Computed values

ωB97M-V/SMD//B3LYP-D4 run on acid hydrolysis of the Ge–O bond in the GeO2 cluster model Ge(OH)3-OGe(OH)3 by aqueous H3O⁺, explicit solvation by 3 further H2O, 1 mol dm⁻³ etchant, by an associative mechanism (remark: this method missed its lab check; probably too high, as the hydronium must stay beside the bond) finished: Gibbs energy barrier at 25 °C (largest rise from the reactants or any minimum reached first) = 54.9 kJ/mol, log10 of the Eyring rate per bond in s⁻¹ (25 °C, 1 mol/L of etchant) = 3.2, log10 of the second-order Eyring rate constant per bond in L mol⁻¹ s⁻¹ (25 °C, dilute limit) = 3.2
LC-ωPBE-D3(BJ)/SMD//B3LYP-D4 run on HF-mediated Si–O bond scission in the SiO2 model cluster Si(OSiH3)3-OSiH3 in water, explicit solvation by 3 further H2O, 1 mol dm⁻³ etchant, by an associative mechanism (remark: this method missed its lab check) finished: Gibbs energy barrier at 25 °C (largest rise from the reactants or any minimum reached first) = 68.8 kJ/mol, log10 of the Eyring rate per bond in s⁻¹ (25 °C, 1 mol/L of etchant) = 0.7
PBE0-D3(BJ)/SMD//B3LYP-D4 run on the aqueous cleavage of the Si-C bond of Si(OH)3-CH2NH2 (a cluster model of a low-k film, as made or after a plasma) by acid hydrolysis with H3O⁺, 3 further explicit waters, etchant at 1 mol/L, associative path (remark: this method missed its lab check) finished: Gibbs energy barrier at 25 °C (largest rise from the reactants or any minimum reached first) = 160.3 kJ/mol, log10 of the Eyring rate per bond in s⁻¹ (25 °C, 1 mol/L of etchant) = -15.3
r2SCAN-D4/SMD//B3LYP-D4 run on oxidation of the In–As bond in InAs (modeled as the cluster In(OH)2(H2O)-AsH2) by H2O2 together with H3O⁺ in water, 3 extra explicit H2O, preassociated etchant at 1 mol/L, multistep oxidation (remark: this method missed its lab check; B3LYP-D4 and ωB97M-V disagree, so the saddle may be misplaced; the metal has fewer neighbors than in many solids, so may react far more easily than its film; the metal may hold too few waters; ωB97M-V's barriers on metals are below measured ones) finished: Gibbs energy barrier at 25 °C (largest rise from the reactants or any minimum reached first, even off the path) = 72.4 kJ/mol, log10 of the Eyring rate per bond in s⁻¹ (25 °C, 1 mol/L of preassociated etchant) = 0.1
r2SCAN-D4/SMD//B3LYP-D4 run on Si–N bond-breaking reaction between HF2⁻ and Si(OH)2-NH in the Si3N4 model ring Si(OH)2NH(SiH2NH) under aqueous conditions, extra explicit waters: 3, etchant: 1 M, mechanism: direct (no adduct), path: alternative to the lowest found (remark: this method missed its lab check; ωB97M-V's Si-N barriers are far below those from measured etch rates) finished: Gibbs energy barrier at 25 °C (largest rise from the reactants or any minimum reached first) = 34.0 kJ/mol
LC-ωPBE-D3(BJ)/SMD//B3LYP-D4 run on Si-Br bond cleavage in Si(SiH3)3-Br (cluster model of halogen-etched Si) by aqueous OH⁻, with 3 extra water molecules treated explicitly, 1 mol L⁻¹ etchant, direct pathway involving no adduct (remark: this method missed its lab check; rough, as its top isn't a saddle) finished: Gibbs energy barrier at 25 °C (largest rise from the reactants or any minimum reached first) = 44.6 kJ/mol, log10 of the Eyring rate per bond in s⁻¹ (25 °C, 1 mol/L of etchant) = 5.0
ωB97M-V/C-PCM//B3LYP-D4 run on acid-hydrolytic rupture of the Si–N linkage of Si(NHSiH3)2F-NHSiH3 (a molecular model of silicon nitride) by H3O⁺ in aqueous media, explicit solvation by 3 further H2O, 1 mol dm⁻³ etchant, by an associative mechanism (remark: this method missed its lab check; ωB97M-V's Si-N barriers are far below those from measured etch rates) finished: Gibbs energy barrier at 25 °C (largest rise from the reactants or any minimum reached first) = 46.6 kJ/mol, log10 of the Eyring rate per bond in s⁻¹ (25 °C, 1 mol/L of etchant) = 4.6
ωB97M-V/SMD//B3LYP-D4 run on ethylenediamine-assisted hydrolysis of the Si–O bond in Si(OH)F2-OSiH3 (SiO2 cluster model) in aqueous solution, 1 M etchant, 3 more waters treated explicitly, associative channel, distinct from the lowest-lying path found (remark: this method missed its lab check) finished: Gibbs energy barrier at 25 °C (largest rise from the reactants or any minimum reached first) = 53.9 kJ/mol
ωB97M-V/SMD//B3LYP-D4 run on acid-hydrolytic rupture of the Si–N linkage of Si(NHSiH3)(OH)2-NHSiH3 (a molecular model of silicon nitride) by H3O⁺ in aqueous media, 1 M etchant, 3 more waters treated explicitly, associative channel, distinct from the lowest-lying path found (remark: this method missed its lab check; ωB97M-V's Si-N barriers are far below those from measured etch rates) finished: Gibbs energy barrier at 25 °C (largest rise from the reactants or any minimum reached first) = 47.9 kJ/mol
LC-ωPBE-D3(BJ)/SMD//B3LYP-D4 run on water attack on cluster-modeled SiGe (Si(GeH3)(OH)2-GeH3) with Si-Ge bond rupture in aqueous solution, 3 additional explicit water molecules, pure water, direct pathway without an adduct, not the lowest path found (remark: this method missed its lab check; ωB97M-V's barriers for Ge and SiGe are far above those from measured etch rates) finished: Gibbs energy barrier at 25 °C (largest rise from the reactants or any minimum reached first) = 95.4 kJ/mol
ωB97M-V/SMD//B3LYP-D4 run on aqueous cleavage of the Si-Si bond of Si(BH3⁻)(SiH3)(OH)-SiH3 (a cluster model of silicon with boron) by HF, 1 M etchant, 3 more waters treated explicitly, associative channel, distinct from the lowest-lying path found (remark: this method missed its lab check) finished: Gibbs energy barrier at 25 °C (largest rise from the reactants or any minimum reached first) = 102.3 kJ/mol
LC-ωPBE-D3(BJ)/SMD//B3LYP-D4 run on Ge–Ge bond rupture on HF2⁻ attack in aqueous medium (germanium represented by the cluster GeH(GeH3)F–GeH3), explicit solvation by 3 further H2O, 1 mol dm⁻³ etchant, by an associative mechanism (remark: this method missed its lab check; ωB97M-V's barriers for Ge and SiGe are far above those from measured etch rates) finished: Gibbs energy barrier at 25 °C (largest rise from the reactants or any minimum reached first) = 155.0 kJ/mol, log10 of the Eyring rate per bond in s⁻¹ (25 °C, 1 mol/L of etchant) = -14.4
LC-ωPBE-D3(BJ)/SMD//B3LYP-D4 run on OH⁻-induced splitting of Si(OSiH3)(OH)2-OSiH3 (SiO2 model cluster) at its Si–O bond under aqueous conditions, explicit solvation by 3 further H2O, 1 mol dm⁻³ etchant, by an associative mechanism (remark: this method missed its lab check) finished: Gibbs energy barrier at 25 °C (largest rise from the reactants or any minimum reached first) = 58.4 kJ/mol, log10 of the Eyring rate per bond in s⁻¹ (25 °C, 1 mol/L of etchant) = 2.6
ωB97M-V/SMD//B3LYP-D4 run on the aqueous cleavage of the Si-Si bond of SiH2-Si on an edge of a ten-atom cage cut from silicon and capped with H, as on a (100) face (a cluster model of silicon) by HF2⁻, 3 further explicit waters, etchant at 1 mol/L, associative path (remark: this method missed its lab check; rough, as its top isn't a saddle; B3LYP-D4 and ωB97M-V disagree, so the saddle may be misplaced) finished: Gibbs energy barrier at 25 °C (largest rise from the reactants or any minimum reached first) = 92.2 kJ/mol, log10 of the Eyring rate per bond in s⁻¹ (25 °C, 1 mol/L of etchant) = -3.4, log10 of the second-order Eyring rate constant per bond in L mol⁻¹ s⁻¹ (25 °C, dilute limit) = -3.4
PBE0-D3(BJ)/SMD//B3LYP-D4 run on aqueous reaction SiF3-NHSiH3 + F⁻ (Si–N cleavage, SiN_x cluster model), explicit solvation by 3 further H2O, 1 mol dm⁻³ etchant, by an associative mechanism (remark: this method missed its lab check; ωB97M-V's Si-N barriers are far below those from measured etch rates) finished: Gibbs energy barrier at 25 °C (largest rise from the reactants or any minimum reached first) = 45.1 kJ/mol, log10 of the Eyring rate per bond in s⁻¹ (25 °C, 1 mol/L of etchant) = 4.9
r2SCAN-D4/SMD//B3LYP-D4 run on scission of the germanium–oxygen bond in Ge(OH)3-OSiH3 (a molecular model for the oxide of SiGe) by HBr in water, explicit solvation by 3 extra waters, 1 molar etchant in preassociated form, associative channel (remark: this method missed its lab check) finished: Gibbs energy barrier at 25 °C (largest rise from the reactants or any minimum reached first) = 45.8 kJ/mol, log10 of the Eyring rate per bond in s⁻¹ (25 °C, 1 mol/L of preassociated etchant) = 4.8
LC-ωPBE-D3(BJ)/SMD//B3LYP-D4 run on Ge–Si bond oxidation in GeH(SiH3)(OH)-SiH3 (SiGe cluster model) by aqueous H2O2, stepwise oxidative pathway, 1 M etchant, 3 added explicit waters (remark: this method missed its lab check; ωB97M-V's barriers for Ge and SiGe are far above those from measured etch rates) finished: Gibbs energy barrier at 25 °C (largest rise from the reactants or any minimum reached first) = 122.4 kJ/mol, log10 of the Eyring rate per bond in s⁻¹ (25 °C, 1 mol/L of etchant) = -8.6
ωB97M-V/SMD//B3LYP-D4 run on scission of the Si-N bond of SiH(OH)2-NHSiH3 (a Si3N4 model cluster) by HF2⁻ in aqueous solution, 1 M etchant, 3 more waters treated explicitly, associative channel, distinct from the lowest-lying path found (remark: this method missed its lab check; ωB97M-V's Si-N barriers are far below those from measured etch rates) finished: Gibbs energy barrier at 25 °C (largest rise from the reactants or any minimum reached first) = 63.2 kJ/mol
r2SCAN-D4/SMD//B3LYP-D4 run on the aqueous cleavage of the Si-O bond of Si(CH3)3-OSiH3 (a cluster model of a low-k organosilicate) by NH3, 3 further explicit waters, etchant at 1 mol/L, associative path (remark: this method missed its lab check) finished: Gibbs energy barrier at 25 °C (largest rise from the reactants or any minimum reached first) = 106.3 kJ/mol, log10 of the Eyring rate per bond in s⁻¹ (25 °C, 1 mol/L of etchant) = -5.8
ωB97M-V/SMD//B3LYP-D4 run on Si-H bond cleavage in Si(GeH3)(SiH3)(OH)-H (a cluster model of SiGe) by F⁻ in aqueous solution, explicit solvation by 3 further H2O, 1 mol dm⁻³ etchant, by an associative mechanism (remark: this method missed its lab check) finished: Gibbs energy barrier at 25 °C (largest rise from the reactants or any minimum reached first) = 83.9 kJ/mol, log10 of the Eyring rate per bond in s⁻¹ (25 °C, 1 mol/L of etchant) = -1.9, log10 of the second-order Eyring rate constant per bond in L mol⁻¹ s⁻¹ (25 °C, dilute limit) = -1.9
ωB97M-V/SMD//B3LYP-D4 run on Si-O bond breaking in silicon oxynitride (modeled by the cluster Si(NH2)2(OH)-OSiH3) by H2O with assistance from H3PO4 in aqueous solution, explicit solvation by 3 further H2O, 1 mol dm⁻³ etchant, by an associative mechanism (remark: this method missed its lab check; probably overstates the barrier, as another protonated group would leave first) finished: Gibbs energy barrier at 25 °C (largest rise from the reactants or any minimum reached first) = 51.2 kJ/mol, log10 of the Eyring rate per bond in s⁻¹ (25 °C, 1 mol/L of etchant) = 3.8
ωB97M-V/C-PCM//B3LYP-D4 run on aqueous cleavage of the Al-O bond of Al(OH)2(H2O)-OSi(OH)3 (a cluster model of a silicate of Al) by water (helped by NH3), hydrolytic pathway, 1 M etchant, 3 added explicit waters (remark: this method missed its lab check; the metal has fewer neighbors than in many solids, so may react far more easily than its film; the metal may hold too few waters; ωB97M-V's barriers on metals are below measured ones; forms with a further bridge, which can be much lower, were left out) finished: Gibbs energy barrier at 25 °C (largest rise from the reactants or any minimum reached first) = 85.7 kJ/mol, log10 of the Eyring rate per bond in s⁻¹ (25 °C, 1 mol/L of etchant) = -2.2
DLPNO-CCSD(T)/CBS//B3LYP-D4 plus ωB97M-V/SMD solvation run on water attack on cluster-modeled InP (In(OH)2(H2O)-PH2) with In-P bond rupture in aqueous solution, 1 further explicit water, in pure water, hydrolysis (remark: this method missed its lab check; the metal has fewer neighbors than in many solids, so may react far more easily than its film; the metal may hold too few waters; ωB97M-V's barriers on metals are below measured ones) finished: Gibbs energy barrier at 25 °C (largest rise from the reactants or any minimum reached first) = 103.9 kJ/mol, log10 of the Eyring rate per bond in s⁻¹ (25 °C, in pure water) = -5.4
LC-ωPBE-D3(BJ)/SMD//B3LYP-D4 run on aqueous Si-Si cleavage reaction between HCl and the Si(OH)3-SiH3 cluster model of silicon, 3 more waters included explicitly, 1 mol dm⁻³ etchant with its components already associated, proceeds directly with no adduct (remark: this method missed its lab check) finished: Gibbs energy barrier at 25 °C (largest rise from the reactants or any minimum reached first) = 132.9 kJ/mol, log10 of the Eyring rate per bond in s⁻¹ (25 °C, 1 mol/L of preassociated etchant) = -10.5
PBE0-D3(BJ)/SMD//B3LYP-D4 run on Si-O bond breaking by HCl in the water-solvated Si(CH3)(OH)2-OSiH3 cluster model of a low-permittivity organosilicate, explicit solvation by 3 extra waters, 1 molar etchant in preassociated form, associative channel (remark: this method missed its lab check) finished: Gibbs energy barrier at 25 °C (largest rise from the reactants or any minimum reached first) = 87.9 kJ/mol, log10 of the Eyring rate per bond in s⁻¹ (25 °C, 1 mol/L of preassociated etchant) = -2.6
r2SCAN-D4/SMD//B3LYP-D4 run on the aqueous cleavage of the Si-C bond of Si(OH)3-CH2SiH3 (a cluster model of SiC or SiCO) by acid hydrolysis with H3O⁺, 2 further explicit waters, etchant at 1 mol/L, dissociative path (remark: this method missed its lab check; probably too high, as the hydronium must stay beside the bond) finished: Gibbs energy barrier at 25 °C (largest rise from the reactants or any minimum reached first) = 135.8 kJ/mol, log10 of the Eyring rate per bond in s⁻¹ (25 °C, 1 mol/L of etchant) = -11.0
PBE0-D3(BJ)/SMD//B3LYP-D4 run on HF attack on Ga(OH)2(H2O)–OSn(OH)3 with rupture of the Ga–O bond in aqueous solution (molecular model of indium, gallium, zinc or tin oxides such as IGZO or ITO), 3 extra explicit H2O, [etchant] = 1 M, incoming ligand coordinates to the metal first (remark: this method missed its lab check; the metal has fewer neighbors than in many solids, so may react far more easily than its film; the metal may hold too few waters; ωB97M-V's barriers on metals are below measured ones; forms with a further bridge, which can be much lower, were left out) finished: Gibbs energy barrier at 25 °C (largest rise from the reactants or any minimum reached first) = 43.1 kJ/mol, log10 of the Eyring rate per bond in s⁻¹ (25 °C, 1 mol/L of etchant) = 5.2
LC-ωPBE-D3(BJ)/SMD//B3LYP-D4 run on scission of the Si-N bond of SiF3-NHSiH3 (a Si3N4 model cluster) by HF2⁻ in aqueous solution, explicit solvation by 3 further H2O, 1 mol dm⁻³ etchant, by an associative mechanism (remark: this method missed its lab check; ωB97M-V's Si-N barriers are far below those from measured etch rates) finished: Gibbs energy barrier at 25 °C (largest rise from the reactants or any minimum reached first, even off the path) = 29.8 kJ/mol, log10 of the Eyring rate per bond in s⁻¹ (25 °C, 1 mol/L of etchant) = 7.6
PBE0-D3(BJ)/SMD//B3LYP-D4 run on aqueous-phase Ga–P bond scission in the GaP cluster model Ga(OH)2(H2O)-PH2 by CH3COOH, 3 extra explicit H2O, [etchant] = 1 M, incoming ligand coordinates to the metal first (remark: this method missed its lab check; the metal has fewer neighbors than in many solids, so may react far more easily than its film; the metal may hold too few waters; ωB97M-V's barriers on metals are below measured ones) finished: Gibbs energy barrier at 25 °C (largest rise from the reactants or any minimum reached first) = 59.9 kJ/mol, log10 of the Eyring rate per bond in s⁻¹ (25 °C, 1 mol/L of etchant) = 2.3
r2SCAN-D4/SMD//B3LYP-D4 run on aqueous cleavage of the Si-N bond of Si(NH2)2(OH)-NHSiH3 (a cluster model of silicon nitride) by HO2⁻ (keeping its O-O bond), explicit solvation by 3 further H2O, 1 mol dm⁻³ etchant, by an associative mechanism (remark: this method missed its lab check; ωB97M-V's Si-N barriers are far below those from measured etch rates) finished: Gibbs energy barrier at 25 °C (largest rise from the reactants or any minimum reached first) = 42.8 kJ/mol, log10 of the Eyring rate per bond in s⁻¹ (25 °C, 1 mol/L of etchant) = 5.3
LC-ωPBE-D3(BJ)/SMD//B3LYP-D4 run on aqueous cleavage of the Si-O bond of Si(OH)3-OH by acetic acid, explicit solvation by 3 further H2O, 1 mol dm⁻³ etchant, by an associative mechanism (remark: this method missed its lab check) finished: Gibbs energy barrier at 25 °C (largest rise from the reactants or any minimum reached first) = 68.1 kJ/mol, log10 of the Eyring rate per bond in s⁻¹ (25 °C, 1 mol/L of etchant) = 0.9
PBE0-D3(BJ)/SMD//B3LYP-D4 run on the aqueous cleavage of the Si-O bond of Si(OSiH3)2F-OSiH3 (a cluster model of SiO2) by HO2⁻ (keeping its O-O bond), 3 further explicit waters, etchant at 1 mol/L, associative path (remark: this method missed its lab check) finished: Gibbs energy barrier at 25 °C (largest rise from the reactants or any minimum reached first, even off the path) = 64.9 kJ/mol, log10 of the Eyring rate per bond in s⁻¹ (25 °C, 1 mol/L of etchant) = 1.4